Simulation summary

formula & space group & case & functional & remark & result \\
\hline
trigonal PdNi₃Si₂ & P3̄m1 & at 1.5 GPa & optB86b-vdW & - & density of states within about 0.2 eV of the Fermi level 0.546 states/eV per atom \\
trigonal TiCr₃Al₂C₂ & P3m1 & +2.4% uniaxial strain along [11-20], other dimensions held & DFT-PBEsol & - & density of states within about 0.2 eV of the Fermi level 0.617 states/eV per atom; energy relative to the unstrained cell 6.957 meV/atom; uniaxial stress, positive in tension 8.045 GPa \\
AuCu2AsSe3S & Cm & -1.5% uniaxial strain along [001] & DFT-PBE & - & density of states within about 0.2 eV of the Fermi level 0.516 states/eV per atom; energy relative to the unstrained cell 0.294 meV/atom; uniaxial stress, positive in tension -0.292 GPa \\
monoclinic CdAsTe₃ & C2/m & -1% biaxial strain in the (001) plane & PBE+D3(BJ) & doubtful & density of states within about 0.2 eV of the Fermi level 0.204 states/eV per atom \\
tetragonal Ba₂CuTeO₆ & I4/mmm & +2% biaxial strain in the (110) plane & DFT-PBEsol & doubtful & density of states within about 0.2 eV of the Fermi level 0.191 states/eV per atom; spin polarisation near the Fermi level -36.72 % \\
rhombohedral RhCu₃ & R3̄m & - & DFT-PBE & - & density of states within about 0.2 eV of the Fermi level 0.716 states/eV per atom; mean Fermi velocity 4.093 10⁵ m/s \\
hexagonal PbBi₅ & P6̄2m & at 1.5 GPa & DFT (r2SCAN) & doubtful & density of states within about 0.2 eV of the Fermi level 0.524 states/eV per atom \\
trigonal ordered Sn₁.₅Si₀.₅C & P3m1 & +2.4% biaxial strain in the (0001) plane & DFT (r2SCAN) & - & density of states within about 0.2 eV of the Fermi level 0.294 states/eV per atom \\